At the rev-vdW-DF2 level, OTl$_2$ (space group R$\bar{3}$m) shows a computed ΔE (lowest direct gap − fundamental gap, free-standing 1L) of 0.00 eV, an isolated-layer ionization energy IE (work function if metallic) of 4.98 eV, a vacuum-level shift from one side of a freestanding layer to the other of 0.00 eV, a computed bulk-to-monolayer band-gap widening of 0.60 eV and a 2D magnetization M$_{2D}$ of a freestanding layer of 0 μB per nm². At the vdW-DF3-opt2 level, PdSSe (space group P2$_1$/c) shows a computed ΔE (lowest direct gap − fundamental gap, free-standing 1L) of 0.18 eV, an isolated-layer ionization energy IE (work function if metallic) of 5.71 eV, a vacuum-level shift from one side of a freestanding layer to the other of 0.00 eV, a computed bulk-to-monolayer band-gap widening of 0.86 eV and a 2D magnetization M$_{2D}$ of a freestanding layer of 0 μB per nm². According to optB86b-vdW, LiOH·H$_2$O (space group Cmc2$_1$) has a computed ΔE (lowest direct gap − fundamental gap, free-standing 1L) of 0.00 eV, an isolated-layer ionization energy IE (work function if metallic) of 5.73 eV, a vacuum-level shift from one side of a freestanding layer to the other of 0.00 eV, a computed bulk-to-monolayer band-gap widening of -0.88 eV and a 2D magnetization M$_{2D}$ of a freestanding layer of 0 μB per nm². According to r²SCAN+rVV10, AlBiTe$_3$ (space group R3m) has a computed ΔE (lowest direct gap − fundamental gap, free-standing 1L) of 0.09 eV, an isolated-layer ionization energy IE (work function if metallic) of 5.20 eV, a vacuum-level shift from one side of a freestanding layer to the other of 0.74 eV, a computed bulk-to-monolayer band-gap widening of 0.20 eV and a 2D magnetization M$_{2D}$ of a freestanding layer of 0 μB per nm². At the r²SCAN+D4 level, AsAuTe (space group Pca2$_1$) shows a computed ΔE (lowest direct gap − fundamental gap, free-standing 1L) of 0.20 eV, an isolated-layer ionization energy IE (work function if metallic) of 5.14 eV, a vacuum-level shift from one side of a freestanding layer to the other of 0.31 eV, a computed bulk-to-monolayer band-gap widening of 0.77 eV and a 2D magnetization M$_{2D}$ of a freestanding layer of 0 μB per nm². At the r²SCAN+D4 level, MoSSe (space group P3m1) shows a computed ΔE (lowest direct gap − fundamental gap, free-standing 1L) of 0.05 eV, an isolated-layer ionization energy IE (work function if metallic) of 5.83 eV, a vacuum-level shift from one side of a freestanding layer to the other of 0.75 eV, a computed bulk-to-monolayer band-gap widening of 1.39 eV and a 2D magnetization M$_{2D}$ of a freestanding layer of 0 μB per nm². At the rev-vdW-DF2 level, InSbSe3 (space group R3m) shows a computed ΔE (lowest direct gap − fundamental gap, free-standing 1L) of 0.69 eV, an isolated-layer ionization energy IE (work function if metallic) of 5.41 eV, a vacuum-level shift from one side of a freestanding layer to the other of 0.88 eV, a computed bulk-to-monolayer band-gap widening of -0.17 eV and a 2D magnetization M$_{2D}$ of a freestanding layer of 0 μB per nm². At the rev-vdW-DF2 level, CdClInO$_2$ (space group P$\bar{3}$m1) shows a computed ΔE (lowest direct gap − fundamental gap, free-standing 1L) of 0.00 eV, an isolated-layer ionization energy IE (work function if metallic) of 8.02 eV, a vacuum-level shift from one side of a freestanding layer to the other of 0.00 eV, a computed bulk-to-monolayer band-gap widening of 0.14 eV and a 2D magnetization M$_{2D}$ of a freestanding layer of 0 μB per nm². According to r²SCAN+rVV10, ZrBr2 (space group P63/mmc) has a computed ΔE (lowest direct gap − fundamental gap, free-standing 1L) of 0.65 eV, an isolated-layer ionization energy IE (work function if metallic) of 3.87 eV, a vacuum-level shift from one side of a freestanding layer to the other of 0.00 eV, a computed bulk-to-monolayer band-gap widening of 0.28 eV and a 2D magnetization M$_{2D}$ of a freestanding layer of 0 μB per nm². At the rev-vdW-DF2 level, Ca$_2$I$_2$Te (space group R$\bar{3}$m) shows a computed ΔE (lowest direct gap − fundamental gap, free-standing 1L) of 0.72 eV, an isolated-layer ionization energy IE (work function if metallic) of 6.15 eV, a vacuum-level shift from one side of a freestanding layer to the other of 0.00 eV, a computed bulk-to-monolayer band-gap widening of 0.04 eV and a 2D magnetization M$_{2D}$ of a freestanding layer of 0 μB per nm². At the r²SCAN+rVV10 level, AsSbTe$_4$ (space group P2$_1$) shows a computed ΔE (lowest direct gap − fundamental gap, free-standing 1L) of 0.00 eV, an isolated-layer ionization energy IE (work function if metallic) of 4.49 eV, a vacuum-level shift from one side of a freestanding layer to the other of 0.00 eV, a computed bulk-to-monolayer band-gap widening of 0.78 eV and a 2D magnetization M$_{2D}$ of a freestanding layer of 0 μB per nm². At the r²SCAN+rVV10 level, Li$_2$(HF)$_2$(HF$_2$)$_2$·H$_2$O (space group C2) (orbitals: F H Li O) shows a computed ΔE (lowest direct gap − fundamental gap, free-standing 1L) of 0.00 eV, an isolated-layer ionization energy IE (work function if metallic) of 10.08 eV, a vacuum-level shift from one side of a freestanding layer to the other of 0.00 eV, a computed bulk-to-monolayer band-gap widening of 0.49 eV and a 2D magnetization M$_{2D}$ of a freestanding layer of 0 μB per nm². At the vdW-DF3-opt2 level, F$_2$Mg$_4$O$_3$ (space group P$\bar{3}$m1) shows a computed ΔE (lowest direct gap − fundamental gap, free-standing 1L) of 0.00 eV, an isolated-layer ionization energy IE (work function if metallic) of 7.89 eV, a vacuum-level shift from one side of a freestanding layer to the other of 0.00 eV, a computed bulk-to-monolayer band-gap widening of 0.15 eV and a 2D magnetization M$_{2D}$ of a freestanding layer of 0 μB per nm². According to r2SCAN, GaITe (space group R3m) has a computed ΔE (lowest direct gap − fundamental gap, free-standing 1L) of 0.00 eV, an isolated-layer ionization energy IE (work function if metallic) of 5.49 eV, a vacuum-level shift from one side of a freestanding layer to the other of 0.66 eV, a computed bulk-to-monolayer band-gap widening of 0.17 eV and a 2D magnetization M$_{2D}$ of a freestanding layer of 0 μB per nm². According to r²SCAN+rVV10, Br$_7$Cr$_3$Te (space group P3m1) has a computed ΔE (lowest direct gap − fundamental gap, free-standing 1L) of 0.19 eV, an isolated-layer ionization energy IE (work function if metallic) of 6.63 eV, a vacuum-level shift from one side of a freestanding layer to the other of 0.08 eV, a computed bulk-to-monolayer band-gap widening of 0.20 eV and a 2D magnetization M$_{2D}$ of a freestanding layer of 19.0 μB per nm². According to r²SCAN+rVV10, BeF$_4$Ge (space group P2$_1$/m) has a computed ΔE (lowest direct gap − fundamental gap, free-standing 1L) of 0.07 eV, an isolated-layer ionization energy IE (work function if metallic) of 7.49 eV, a vacuum-level shift from one side of a freestanding layer to the other of 0.00 eV, a computed bulk-to-monolayer band-gap widening of 0.17 eV and a 2D magnetization M$_{2D}$ of a freestanding layer of 0 μB per nm². According to r²SCAN+rVV10, 1T-PtTe$_2$ has a computed ΔE (lowest direct gap − fundamental gap, free-standing 1L) of 0.55 eV, an isolated-layer ionization energy IE (work function if metallic) of 4.91 eV, a vacuum-level shift from one side of a freestanding layer to the other of 0.00 eV, a computed bulk-to-monolayer band-gap widening of 0.78 eV and a 2D magnetization M$_{2D}$ of a freestanding layer of 0 μB per nm². According to r²SCAN+rVV10, BaF$_4$Pb (space group P4/nmm) has a computed ΔE (lowest direct gap − fundamental gap, free-standing 1L) of 0.42 eV, an isolated-layer ionization energy IE (work function if metallic) of 5.92 eV, a vacuum-level shift from one side of a freestanding layer to the other of 0.00 eV, a computed bulk-to-monolayer band-gap widening of 0.62 eV and a 2D magnetization M$_{2D}$ of a freestanding layer of 0 μB per nm². According to r²SCAN+rVV10, F$_6$H$_6$Na$_2$O (space group P2$_1$/c) has a computed ΔE (lowest direct gap − fundamental gap, free-standing 1L) of 0.01 eV, an isolated-layer ionization energy IE (work function if metallic) of 9.82 eV, a vacuum-level shift from one side of a freestanding layer to the other of 0.00 eV, a computed bulk-to-monolayer band-gap widening of 0.10 eV and a 2D magnetization M$_{2D}$ of a freestanding layer of 0 μB per nm². At the r²SCAN+D4 level, AuBrO (space group P2$_1$/c) shows a computed ΔE (lowest direct gap − fundamental gap, free-standing 1L) of 0.00 eV, an isolated-layer ionization energy IE (work function if metallic) of 7.07 eV, a vacuum-level shift from one side of a freestanding layer to the other of 0.00 eV, a computed bulk-to-monolayer band-gap widening of 0.13 eV and a 2D magnetization M$_{2D}$ of a freestanding layer of 0 μB per nm². At the r2SCAN level, BClO$_3$Si (space group P$\bar{1}$) shows a computed ΔE (lowest direct gap − fundamental gap, free-standing 1L) of 0.00 eV, an isolated-layer ionization energy IE (work function if metallic) of 8.33 eV, a vacuum-level shift from one side of a freestanding layer to the other of 0.53 eV, a computed bulk-to-monolayer band-gap widening of 0.40 eV and a 2D magnetization M$_{2D}$ of a freestanding layer of 0 μB per nm².